At the r2SCAN ΔSCF on r2SCAN+rVV10 geometries level, a Cl atom (bonded to 3 Ni of the surface) of reacted MoO2Cl2 (split into ClMoO2 (on Ni) and Cl (on Ni)) on adsorbate-free Ni(111) (adsorbate coverage of 1.20 per nm²) (remark: not checked against measurements; other products may be lower) shows a BE(Cl 2p3/2) + Φ(adsorbate-free surface) − BE(Cl 2p3/2, Cl bonded to Mo in MoO2Cl2 gas) of -3.00 eV, a Cl 2p3/2 BE shift, initial-state part (adsorbate-free surface WF added, reference: Cl bonded to Mo in gas-phase MoO2Cl2) of -0.08 eV and an electronic relaxation part of the work-function-corrected chlorine 2p3/2 XPS shift vs. Cl attached to Mo in MoO2Cl2 vapour (Φ of the adsorbate-free surface added) of -2.92 eV.

At the HSE06 on r2SCAN geometries level, an O atom (bonded to 3 Ga; 1.93 Å from the defect) at interstitial H (charge +1; as a hydroxyl; nearest metals Zn at 2.3 Å, Ga at 2.4 Å, Ga at 2.9 Å, Zn at 3.0 Å and Ga at 3.1 Å) in amorphous Ga-Zn oxide (Ga:Zn = 2:1) (remark: such values missed their lab check; a learned potential made the glass; includes a lasting rearrangement of the glass) shows a ¹⁷O quadrupolar coupling constant C_Q of 4.27 MHz.

According to r2SCAN-D4//ωB97X-D3(BJ), the gas-phase reaction of PtCl2(CO)2 with Al(N(CH3)2)3 giving Pt(N(CH3)2)Cl(CO)2 and Al(N(CH3)2)2Cl by ligand exchange (remark: not checked against measurements) has a heat of reaction ΔH at 298 K of -3.4 kJ mol⁻¹.

At the optB88-vdW on rev-vdW-DF2 geometries level, an ordered monolayer of the amine C6H7N (R-NH2 → RNH2*, R = phenyl) on bare (001)-oriented monoclinic ZrO2 surface (remark: not checked against measurements; the surface may rebuild to a lower form; a small difference, which magnifies errors; at one density or more, includes a rearrangement of the surface) shows a ΔE per added molecule (2.48 → 3.73 molecules/nm², ΔE < 0 favorable) of -1.7 eV.

According to r2SCAN on HSE06 geometries, the Li_Al-Mg_Al associate in w-AlN (charge 0, spin 3/2, about Cs symmetry, nucleus: N with 3 Al at 1.89 to 1.92 Å and 1 Li at 2.12 Å, 3.46 Å from the atom with the most spin, mean of 2 alike) has an e²Qq/h (¹⁴N) of 5.11 MHz and an integrated spin magnetization in the atom's Voronoi volume of 0.685 electrons.

According to B3LYP-D4/C-PCM with no outer waters, [Hg(SO4)2(H2O)4]²⁻ in aqueous solution (octahedral, singlet, ligand bound by 2 sulfuryl O; ligand, in any protonation state: sulfate) has a shortest bond length from Hg to the ligand's sulfuryl O of 2.323 Å, a longest bond length from Hg to the ligand's sulfuryl O of 2.329 Å, a length of the shortest Hg–OH₂ bond of 2.443 Å and a longest Hg–OH2 bond length of 2.479 Å.

According to PBEsol on HSE06 geometries, the C_Al-Cl_O associate in α-Al2O3 (No. 167) (charge +1, spin 1/2, about C1 symmetry, nucleus: Cl with 3 Al at 2.13 to 2.27 Å and 1 C at 2.39 Å, part of the defect, 2.39 Å from the atom with the most spin) has an integrated spin magnetization in the atom's Voronoi volume of 0.059 electrons.

According to r2SCAN+rVV10, a surface Ge atom (bonded to 3 Ge, and to Zr of the adsorbate; 0.4 Å below the adsorbate-free surface's top heavy atom; one of 2 alike) beside the adsorbed product of the step ZrCl4 → ZrCl3* + Cl* on unpassivated germanium (100) in the p(2×2) tilted-dimer structure (adsorbate coverage of 0.78 per nm²) (remark: the product may have lower forms) has a shortest Ge–Ge bond of 2.42 Å, a longest Ge–Ge bond of 2.51 Å and a Ge–Zr bond length to the adsorbate of 2.72 Å.